Calculated properties

crystal, theory, remark, result
one F atom on free-standing graphene with a four-atom hole (one C and its three neighbours) whose 6 rim atoms each carry one H, transition-state theory on HSE06-D3(BJ) on r2SCAN+rVV10 geometries, "not checked against measurements; only between two bound sites, not for getting free; leaving the opening costs more; rough, by a factor of ten or more; no tunnelling", log_10[k(25 °C)/s⁻¹] for crossing the sheet-penetration barrier from the site where it lands -1.7; log_10[k(400 °C)/s⁻¹] for crossing the sheet-penetration barrier from the site where it lands 6.6
one H atom on free-standing monolayer 1H-MoS2 with O in place of one S of the upper face, transition-state theory on HSE06-D3(BJ) on r2SCAN+rVV10 geometries, "not checked against measurements; the atom probably desorbs more easily than it passes; rough, by a factor of ten or more; no tunnelling", "log10 of the escape rate through the sheet in s⁻¹ from where it lands coming from above, T = 25 °C -12.8; log10 of the escape rate through the sheet in s⁻¹ from where it lands coming from above, T = 400 °C 1.7"
one F atom on freestanding h-BN monolayer with a V_B defect having its 3 rim sites occupied by substitutional O, transition-state theory on r2SCAN+rVV10, "not checked against measurements; bonds of the sheet break open; rough, by a factor of ten or more; no tunnelling", "log_10[k(25 °C)/s⁻¹] for crossing the sheet-penetration barrier from the site where it lands -17.3; base-10 logarithm of the rate prefactor in s⁻¹ for passing through the sheet from the landing position, T = 25 °C 12.6; log_10[k(400 °C)/s⁻¹] for crossing the sheet-penetration barrier from the site where it lands -0.6; base-10 logarithm of the rate prefactor in s⁻¹ for passing through the sheet from the landing position, T = 400 °C 12.6"
one Se atom on free-standing graphene with a four-atom hole (one C and its three neighbours), transition-state theory on RPBE-D3(0) on r2SCAN+rVV10 geometries, "not checked against measurements; bonds of the sheet break open; a lower site may be missing; only between two bound sites, not for getting free; rough, by a factor of ten or more; no tunnelling", log_10[k(25 °C)/s⁻¹] for crossing the sheet-penetration barrier from the site where it lands -0.1; log_10[k(400 °C)/s⁻¹] for crossing the sheet-penetration barrier from the site where it lands 6.8